Within r²SCAN, Cu3FeS4 [#121] is found to have a bulk modulus of 85 GPa. BaAs2P [#12] was studied in r²SCAN, where its bulk modulus equals 41 GPa. CdZnGe2P4 [I-4] was studied in r²SCAN, where its bulk modulus equals 79 GPa. Zr2Ni2Si3 [C2/m] was studied in r²SCAN, where its bulk modulus equals 143 GPa. TcFeAl [#107] was studied in r²SCAN, where its bulk modulus equals 176 GPa. PrRu2Si2 [#139] was studied in r²SCAN, where its bulk modulus equals 136 GPa. MgZnS2 [#122] was studied in r²SCAN, where its bulk modulus equals 68 GPa. Al2Si2O7 [#15] was studied in r²SCAN, where its bulk modulus equals 146 GPa. chalcopyrite ZnSnP2 [I-42d] was studied in r²SCAN, where its bulk modulus equals 74 GPa. Experimentally, it has a bulk modulus of 69.4 GPa (chalcopyrite, 298 K). Within r²SCAN, Ba4Te2I3 [#71] is found to have a bulk modulus of 19 GPa. Within r²SCAN, CaLa2Bi2 [#62] is found to have a bulk modulus of 42 GPa. NiCuAl [#156] was studied in r²SCAN, where its bulk modulus equals 170 GPa.